Compound & Case & Theory & Remark & Quadrupole coupling C_Q of ⁷¹Ga [MHz] \\
\hline
a-InGaZnO4 & Ga atom (bonded to 4 O; 2.66 Å from the defect) at an O vacancy holding one H (charge -1; as H on metal; the missing O was bonded to 3 In and 1 Zn; nearest metals Zn at 1.7 Å, In at 2.0 Å, In at 2.3 Å, In at 2.3 Å and Zn at 3.0 Å) & LAK on r2SCAN geometries & such values missed their lab check; a learned potential made the glass; it may ionize in a larger cell; metals trap two of the electrons, and in HSE06 such forms are almost never as stable as charge +1 & -18.0 \\